{"compound": "gas-phase formation of ReClF5 and Al(CH3)2F from ReF6 and Al(CH3)2Cl via ligand exchange", "method": "transition-state theory with Eckart tunneling on PBE0-D3(BJ)//ωB97X-D3(BJ)", "remark": "not checked against measurements; overstated, as the saddle lies below the reactants; strong spin-orbit coupling is left out", "log10 of the high-pressure-limit rate constant (cm³ molecule⁻¹ s⁻¹) at 100 °C": -16.5, "log10 of the high-pressure-limit rate constant (cm³ molecule⁻¹ s⁻¹) at 200 °C": -16.3, "log10 of the high-pressure-limit rate constant (cm³ molecule⁻¹ s⁻¹) at 300 °C": -16.1, "log10 of the high-pressure-limit rate constant (cm³ molecule⁻¹ s⁻¹) at 400 °C": -15.9}
{"compound": "Si–N hydrolysis at SiF2-NH in cyclic SiF2NH(SiH2NH)3 (silicon nitride cluster model, aq, H3PO4-assisted)", "system": "3 additional explicit H₂O, etchant at 1 mol L⁻¹, associative reaction path", "method": "ωB97M-V/SMD//B3LYP-D4", "remark": "this method missed its lab check", "ΔE_elec of the product complex vs. separated reactants [kJ mol⁻¹]": -127.5}
{"compound": "W", "space_group": "Im-3m", "system": "randomly placed Ge atoms on W sites, 3.0 per 100 lattice sites, atoms at rest, averaged over directions", "method": "LDA + Kubo-Greenwood on PBEsol geometries", "remark": "spin-orbit coupling, which is left out, would probably raise it", "ρ_res [μΩ·cm]": 24.2, "specific residual resistivity of the defects ρ0/c [μΩ cm per % of sites]": 8.1}
{"compound": "bare monoclinic ZrO2(-111)", "system": "reaction Zr(SCH3)2* + CH3SH(g) → Zr(SCH3)3* + H* (on O) at a top Zr atom (originally bonded to 6 O), 1.33 nm² cell", "method": "ωB97M-V//r²SCAN+rVV10", "remark": "not checked against measurements; a state may be metastable", "ΔE_uptake of the ligand [eV]": 0.25}
{"compound": "bare (0001) face of alpha-phase Al2O3", "system": "reaction Al* + 3 HCl(g) + PEt3(g) → Al vacancy holding 3 H + AlCl3(PEt3)(g) at a top Al atom (originally bonded to 3 O), surface area of 1.37 nm² per cell", "method": "ωB97M-V//r²SCAN+rVV10", "remark": "not checked against measurements", "overall ΔE per removed atom [eV]": -2.93}
{"compound": "added oxygen atom in amorphous Mo36Si18N46", "system": "in one cell, at the highest saddle of the easiest endless path, with nearby atoms Si 1.77, Mo 2.04, Mo 2.14, Mo 2.37, Mo 2.51, Mo 2.61 Å away", "method": "r2SCAN meta-GGA", "remark": "a learned potential made the glass", "ν_imag of O, frozen host, lowest of three modes [cm-1]": 140, "middle of the three O normal-mode frequencies in a rigid host [cm-1]": 477, "oxygen vibrational wavenumber in the fixed host (highest of three modes) [cm-1]": 627}
{"compound": "amorphous sp²-bonded BN", "system": "reaction B-N + HCl → B-Cl + H-N of one molecule with one B-N bond, at one 1.44 Å bond picked for a low transition state, with the attacked B bonded to 3 N, and the leaving N to 3 B at angles of 106° and 112° to the bond", "method": "r²SCAN+rVV10", "remark": "the glass is a bond-switching model", "zero-point energy correction to the pre-reaction complex energy (relative to the free gas and the empty glass) [eV]": 0.04, "ΔE_ZPE for the reaction (starting from the free gas and the empty glass) [eV]": 0.15}
{"compound": "zirconium silicate model compound SiF3-OZr(OH)3 undergoing Si–O cleavage by OH⁻ in aqueous medium", "system": "3 additional explicit H₂O, etchant at 1 mol L⁻¹, associative reaction path", "method": "r²SCAN-D4/SMD//B3LYP-D4", "remark": "this method missed its lab check; the metal has fewer neighbors than in many solids, so may react far more easily than its film; the metal may hold too few waters; forms with a further bridge, which can be much lower, were left out", "largest free energy barrier at 25 °C measured from the reactants or any preceding minimum [kJ mol⁻¹]": 42.4, "common logarithm of the transition-state theory (TST) rate per bond per second in 1 molar etchant at 25 °C": 5.4}
{"compound": "amorphous In-Ga-Zn-O (In:Ga:Zn = 2:1:3)", "system": "O atom (bonded to 2 In and 1 Zn; 3.06 Å from the defect) at an O vacancy holding one H (charge -1; as H on metal; the missing O was bonded to 1 In and 2 Zn; nearest metals Zn at 1.2 Å, In at 1.8 Å, Zn at 2.0 Å, Zn at 3.2 Å and Zn at 3.3 Å)", "method": "HSE06 on r²SCAN geometries", "remark": "such values missed their lab check; a learned potential made the glass; it may ionize in a larger cell; metals trap two of the electrons, and in HSE06 such forms are almost never as stable as charge +1", "nuclear quadrupole coupling constant C_Q of ¹⁷O [MHz]": 5.40}
{"compound": "aqueous cleavage of the Ge-O bond of GeH(GeH3)2-OH (a cluster model of germanium) by acid hydrolysis with H3O⁺", "system": "3 additional explicit H₂O, etchant at 1 mol L⁻¹, associative reaction path", "method": "ωB97M-V/SMD//B3LYP-D4", "remark": "this method missed its lab check; no saddle was found, so a constrained structure stands in for it", "free energy of the Ge–O bond-forming transition state TS1 relative to the isolated reactants at 25 °C [kJ mol⁻¹]": 22.2, "ΔG‡(TS2) with respect to the separated reactants for Ge–O bond scission at 25 °C [kJ mol⁻¹]": 25.2}
{"compound": "reaction Al(CH3)2Cl2* + NiCl* → Al(CH3)Cl2* + Ni(CH3)Cl* on the Al-terminated Ni2Al3(10-11) surface", "method": "harmonic transition-state theory on optB88-vdW//rev-vdW-DF2", "remark": "the same calculation in rev-vdW-DF2 missed its lab check on barriers; the saddle is only one stage's, and another may be higher; DFT didn't follow the whole path", "common logarithm of the rate constant of the forward reaction in s⁻¹ per site, at 200 °C and unit coverages": 8.7, "common logarithm of the rate constant of the forward reaction in s⁻¹ per site, at 300 °C and unit coverages": 9.3, "common logarithm of the rate constant of the forward reaction in s⁻¹ per site, at 400 °C and unit coverages": 9.8, "lg(k_rev/s⁻¹) at 300 °C, site-normalised, unit coverages": 6.7}
{"compound": "(0001)-oriented beta-Si3N4 with surface concentrations of 6.0 NH2/nm2 and 6.0 NH/nm2", "system": "reaction N-SiH2(NEt2)* + NH2 → N-SiH2(NEtCHMe)* + NH3 (hydrogen abstraction by a radical; following N-H* + SiH2(NEt2)2 → N-SiH2(NEt2)* + HNEt2; the grafted Si is bonded to one NH of the surface), in-plane supercell area of 1.50 nm²", "method": "HSE06-D3(BJ)//r²SCAN+rVV10 with a CCSD(T) cluster correction", "remark": "not checked against measurements; no other adsorption site was searched", "adsorption energy E_ads of the reactant (negative = exothermic) [eV]": 0.03}
{"compound": "adsorbate-free rutile-type GeO2(110)", "system": "ordered monolayer of the phosphonic acid C10H6F17O3P (R-PO(OH)2 → RPO3H* + H*, R = 1H,1H,2H,2H-perfluorodecyl, H* on a surface anion)", "method": "optB88-vdW on rev-vdW-DF2 geometries", "remark": "not checked against measurements; sensitive to the slab's thickness; a small difference, which magnifies errors; at one density or more, protons moved, so the layer isn't quite the equation's product", "reaction energy ΔEr per molecule inserted into the monolayer (from 2.24 to 2.80 molecules/nm², negative if downhill) [eV]": -4.2}
{"compound": "amorphous Si2N2O with 1.7 NH2, 3.4 OH and 3.4 NH per nm²", "system": "C atom (in C2HF3O2; bonded to 2 O and C, and to N of the surface) of reacted CF3COOH (inserted into a surface Si-N bond), coverage 0.85 per nm²", "method": "r²SCAN ΔSCF on r²SCAN+rVV10 geometries", "remark": "its lab check passed, but had no case like this; one small patch, and a learned potential made the glass; the surface is metastable, as it has a lower form; other products may be lower", "C 1s binding energy (referenced to the vacuum level of the adsorbate-free surface, calibrated to one measured line) [eV]": 294.78}
{"compound": "H–Si(100)(2×1) with one Si–H bond per dimer atom", "system": "surface Si atom (bonded to H and 3 Si, and to Co of the adsorbate; 0.1 Å below the adsorbate-free surface's top heavy atom) beside the adsorbed product of the step Si-H* + CoCp(CO)2 → Si-Co(CO)2* + CpH, adsorption density 0.85 nm⁻²", "method": "r²SCAN+rVV10", "remark": "the product may have lower forms", "bond distance R(Si–H) [Å]": 1.67, "shortest Si–Si bond [Å]": 2.36, "longest Si-Si bond distance [Å]": 2.38, "silicon–cobalt bond distance to the adsorbate [Å]": 2.28}
{"compound": "S transport along the coincidence interface of Rh(111) with SiO2(0001) (α-quartz, O-terminated)", "system": "surface cell ratio 13:4, misorientation 13.9°, ε1 = -1.5% and ε2 = -1.5% in SiO2", "method": "DFT (PBEsol)", "remark": "the same calculation in r2SCAN missed its lab check; an idealized interface", "solute segregation energy from the preferred site in bulk rhodium (negative for binding) [eV]": -1.96}
{"compound": "Mo(110)-(2×1)-O with O in threefold hollows at half-monolayer coverage", "system": "band of the C-H stretch of CH3 bonded to N (the lower in wavenumber of 2 such; one mode per cell) at the reacting site after the step SiMe3(NMe2) → SiMe3* + NMe2*, in-plane cell area of 1.1 nm²", "method": "DFT (PBEsol)", "remark": "the product may have lower forms", "bond length averaged over the stretching bonds [Å]": 1.127}
{"compound": "oxygen-deficient Sr-doped rutile TiO2 (1 Ti-site Sr and 1 O vacancy in 12 f.u.)", "system": "lowest-energy configuration found, relaxed to zero stress, space group P1, parent rutile axes with a ≤ b", "method": "DFT-LDA", "remark": "not checked against measurements; the rutile cell is probably only metastable; the rutile cell is partly reconstructed; the rutile cell can't hold a distortion that may lower it; undoped rutile TiO2 comes out much too soft; includes local shifts around the defects", "average polar displacement of Ti along a [Å]": 0.220, "site-averaged Ti polar displacement δb [Å]": 0.046, "mean polar displacement Δ_Ti along c [Å]": 0.075}
{"compound": "Ru", "space_group": "P63/mmc", "system": "randomly placed Co atoms on Ru sites, 12.0 per 100 lattice sites, begun with parallel moments", "method": "r²SCAN on PBEsol geometries", "remark": "this functional tends to overestimate metals' moments", "average magnitude of the atomic magnetic moments [μB]": 0.21, "maximum magnitude of the on-site magnetic moment [μB]": 1.67}
{"compound": "clean anatase TiO2(101)", "system": "surface Ti atom (bonded to H and 5 O; 0.7 Å below the adsorbate-free surface's top heavy atom) beside the adsorbed product of the step SiH3* → SiH2* + H* (earlier: SiH3(NiPr2) dissociates at its bond to NiPr2), adsorption density 0.86 nm⁻²", "method": "r²SCAN ΔSCF on r²SCAN+rVV10 geometries", "remark": "its lab check passed, but had no case like this; its calibration, in a metal, may not carry over; the product may have lower forms; less sure, as electrons probably drifted into a level that the hole pulls down; less sure for a transition metal in a compound", "Ti 2p3/2 binding energy (referenced to the vacuum level of the adsorbate-free surface, calibrated to one measured line) [eV]": 462.67}
{"compound": "InGaZnO4 (amorphous, low density, 4.75 g/cm³)", "system": "O atom (neighbours Ga at 1.83 Å (which has 3 O), In at 2.03 Å (5 O), Zn at 2.10 Å (4 O); 3.14 Å from the defect) at an O vacancy (charge 0; the missing O was bonded to 1 In, 1 Ga and 1 Zn; nearest metals In at 1.6 Å, Ga at 1.7 Å, Zn at 1.8 Å, In at 3.7 Å and Zn at 4.0 Å), 1 eV broadening applied, energy calibrant: measured ZnO peak", "method": "LAK with a full core hole on r²SCAN geometries", "remark": "not checked against measurements; a learned potential made the glass", "absolute height of the 1st of 3 peaks in the oxygen K-edge absorption spectrum [Mb]": 0.47, "peak absorption cross section at the oxygen K edge (2nd peak out of 3) [Mb]": 0.99, "maximum cross-section of the 3rd of 3 peaks in the O K-edge absorption spectrum [Mb]": 0.62}
{"compound": "decomposition of NH3* to NH2* + H* over Rh(211) in the presence of coadsorbed cyclopentadienyl (Cp) at 1.7 nm⁻²", "system": "in-plane cell area 1.78 nm²", "method": "harmonic transition-state theory on r²SCAN+rVV10//rev-vdW-DF2", "remark": "the same calculation in rev-vdW-DF2 missed its lab check on clean surfaces' barriers; the search may have missed a lower arrangement of the layer; any barrier to entering the layer is left out; the slab's lower magnetic state isn't used", "log10 of the reactive sticking probability at 300 °C, assuming no blocking by the layer": -0.1}
{"compound": "α-cristobalite SiO2(101) with 4.9 single Si-OH groups per nm²", "system": "reaction O-H* + VCp2 → O-V(C5H5)* + CpH (first ligand exchange), A = 1.63 nm² per surface cell", "method": "transition-state theory on HSE06-D3(BJ)//r²SCAN+rVV10", "remark": "r2SCAN+rVV10 missed its lab check on barriers; a second program differs on some of this step's energies; the products lie above the transition state", "log10 k_ads→TS (k in s⁻¹) at 100 °C": -1.9, "log10 k_ads→TS (k in s⁻¹) at 200 °C": 1.2, "log10 k_ads→TS (k in s⁻¹) at 300 °C": 3.2, "log10 k_ads→TS (k in s⁻¹) at 400 °C": 4.6}
{"compound": "diamond (carbon)", "system": "Mg_C-Vac_C, charge -3, spin 1/2, about Ci symmetry, nucleus: C with 4 C at 1.53 to 1.55 Å, 2.43 Å from the atom with the most spin, mean of 2 alike", "method": "HSE06 hybrid DFT", "A_iso(¹³C) [MHz]": 11.0, "¹³C anisotropic hyperfine parameter b (A∥ = a + 2b) [MHz]": 1.72, "net unpaired spin inside the atomic Voronoi polyhedron [electrons]": 0.012, "PAW-sphere s spin population of the atom [electrons]": 0.002, "p-orbital spin population in the atom's PAW sphere [electrons]": 0.008}